Within HSE06-D3(BJ)//r2SCAN+rVV10, the etch step (*O)3Si(CH3) + HF(g) + HF(g) → (*O)3SiF + CH4(g) + HF(g) (HF replacing CH3, with a second HF as the proton's relay) on amorphous SiO2 functionalized with Si-CH3 at 4.1 groups per nm² (at the Si that starts bonded to O at 1.62, O at 1.64, O at 1.67 and C at 1.85 Å, whose 1.85 Å bond breaks, 1.45 nm² cell) (remark: one patch of a glass that a learned potential made; one site of one small amorphous model) is found to have a theoretical gap of the thin slab with its surface states (before the step) of 6.96 eV, a highest occupied level of the slab (before the step, relative to vacuum) of -7.94 eV, a lowest unoccupied level of the slab (before the step, relative to vacuum) of -0.98 eV and a theoretical gap of the thin slab with its surface states (at the transition state) of 6.86 eV.